DFT-r2SCAN predicts that the (11-20) surface of TiAl (P-6m2) (8.5 Å film) (remark: doubtful: it includes the strain energy of another functional's geometry) has a surface energy of 1.59 J/m2.

RPBE predicts that a (100) slab of Ni2CuSn (Ama2, No. 40) (4.3 Å film) has an electron work function of 4.31 eV.

PBE+D3(BJ) predicts that a 2D slab of 3R-molybdenum disulfide (5 layers) (remark: doubtful) has an electron affinity χ of 4.52 eV. Experimentally, MoS2 (P63/mmc) has an electron affinity of 4 eV.

DFT-PBE gives a (100) film of KAlF4 (about 7 Å thick (on the ordered crystal's own axes)) an a-axis length of 3.727 angstrom, a b-axis length of 7.321 angstrom, an average nearest-neighbor distance of 1.871 angstrom and a thickness d from the bottommost to the topmost atom of 6.674 angstrom.

DFT-PBEsol predicts that substitutional Mg on the Na site (Mg_{Na}) (9-fold site) in Na2Mn2AsSb (P4mm, No. 99) (1 in 8) (remark: doubtful) has a total spin moment per cell of 0.057 μ_B and a maximum spin magnetic moment on a single atom of 3.406 μ_B.

DFT-r2SCAN predicts that the (010) surface of PtCu2 (Immm) (9.2 Å film) (remark: doubtful: it includes the strain energy of another functional's geometry) has a surface energy of 1.84 J/m2.

revPBE predicts that a (001) slab of B1 lead selenide (15.4 Å film) has an electron affinity χ of 3.52 eV. Experiment gives PbSe (Fm-3m) an electron affinity of 4.2 eV.

DFT-PBE predicts that the (100) surface of Nb4V2C3N3 (C2/m) (13.7 Å film) has an electron work function of 3.95 eV.

rVV10 predicts that SnPbGe2F8 (P1) has an average volume per atom of 16.1 A^3/atom.

HSE06@PBE gives tetragonal hafnium oxide a computed E_g (direct) of 6.530 eV. Measurements on HfO2 (phase not stated) find a smallest direct gap of 5.9 eV.

WC gives a neutral Hf-on-Nb antisite in HfTaNbC3 (P3m1) (24-atom cell) a density of states within about 0.4 eV of the Fermi energy of 0.284 states/eV per atom.

DFT-PBE gives a (11-20) slab of NaLiAl2S4 (P3m1, No. 156) (3.8 Å film) an ionization potential of 6.09 eV.

MACE-MPA-0 (machine-learned potential) predicts that CaPt3O4 (Pm-3n) has an average volume per atom of 12.5 A^3/atom.

PET-MAD-S 1.6 (machine-learned potential) predicts that a neutral vacancy on the Te sublattice (V_{Te}) in TiMoSe2Te2 (P-6m2, No. 187) (24-atom cell, from the pure elements) (remark: doubtful: it includes the strain energy of another functional's geometry) has a defect formation enthalpy ΔH_f of 1.53 eV.

DFT-PBE predicts that In3GaP2Sb2 (Fmm2, No. 42) has a computed band-gap energy of 0.00 eV.

DFT-PBEsol gives the (11-20) surface of In5P2As3 (R3m) (4.2 Å film) an electron affinity χ of 3.63 eV.